ZnAuPtTi (space group #216) / r2SCAN / unscreened plasma energy of free electrons 5.02 eV / lowest plasmon 12.37 eV / sunlight absorbed by an opaque piece 42 % / daylight through a 10 nm film 30 % / mean interband ε2 from 800 to 2500 nm 36
Zn4Sr2Ba (space group #71) / r2SCAN / elastic constant (C44) 8.9 GPa / elastic constant (C55) 11.0 GPa / elastic constant (C66) 9.0 GPa